Computed values

Compound, Symmetry, Case, Method, Remark, Result
C₁₆H₁₁BrO, P2₁/c, pressurized to 1.5 GPa, r2SCAN-L, -, mh* (harmonic average over directions) 3.627 mₑ
BiSb₃S₃Te₃, Imm2, -, TM, doubtful: it includes the strain energy of another functional's geometry, ΔHf -0.02 eV per atom
Ba4Ag8SnBiAs6, I-42m, -, r2SCAN meta-GGA, -, mean density of states in a window of roughly ±0.4 eV centred on EF 0.310 states/eV per atom
SrFeAlSe₄, P4/nbm, -, HSE06 hybrid DFT, -, largest local spin magnetic moment μ_spin 3.853 μ_B
In₂Ga₂Al₃As₇, R3m, -, DFT (PBEsol), -, ΔHf -0.31 eV per atom
Cs₂Na₂HfS₄, C222, -, DFT-LDA, -, CBM effective mass 0.45 mₑ
W₂Ir₃Co₃, Pm, -, AM05, -, mean density of states in a window of roughly ±0.2 eV centred on EF 0.893 states/eV per atom; spin polarisation in the vicinity of the Fermi level 3.63 %; largest local spin magnetic moment μ_spin 0.225 μ_B
FeIr2Ga, Fm-3m, at 6 GPa, r2SCAN meta-GGA, -, mean density of states in a window of roughly ±0.2 eV centred on EF 0.577 states/eV per atom; average electron speed at the Fermi level 2.662 10⁵ m/s; spin polarisation in the vicinity of the Fermi level -70.24 %; C12 251.9 GPa; C44 140.9 GPa; largest local spin magnetic moment μ_spin 3.347 μ_B
KOsOCl₄, C2/m, -, r2SCAN+D3(BJ), -, calculated band gap Eg 0.00 eV
Ag₂ZnSiO₄, Pc, +1.6% biaxial (001) strain at constant perpendicular cell length, r2SCAN meta-GGA, -, calculated Eg (direct) 1.058 eV
Fe₄CoNi₃, P4/mmm, -, BEEF-vdW, -, magnetic moment 1.71 μ_B/atom
ordered Hf₀.₅Ti₀.₅Ir₃, Fm-3m, -, MS1, -, mean density of states in a window of roughly ±0.2 eV centred on EF 0.719 states/eV per atom
Ag₂CdSnSSe₃, Amm2, -, DFT (PBEsol), -, mean density of states in a window of roughly ±0.4 eV centred on EF 0.307 states/eV per atom; energy relative to the Cm ordering 51.65 meV/atom
In₃Te₂, R-3m, -, HSE06 hybrid DFT, doubtful: it includes the strain energy of another functional's geometry, ΔHf -0.30 eV per atom
Ga₆Se₃S₂, R-3m, -, PET-OMat-S (machine-learned potential), -, B0 42 GPa
CaAgGe, P6₃/mmc, -, PET-OMat-S (machine-learned potential), -, B0 49 GPa